First-principles data

BaPtGe3 in I4mm
functional: PET-OMAD-S (machine-learned potential)
formation energy: -0.69 eV atom⁻¹

PdNi3GeSi(11-20) surface in P3m1, 4.0 Å slab
functional: r2SCAN+rVV10
N(E) within ~0.2 eV of EF: 0.950 states/eV per atom

TaNb3O8 in Immm
functional: MACE-MPA-0 (machine-learned potential)
lowest optical phonon frequency at Γ (imaginary shown as negative): 74.38 cm^-1

HfTa5Mn6 in Cmmm
functional: PET-OMat-S (machine-learned potential)
remark: without LO-TO splitting
top zone-centre optical mode: 284 cm^-1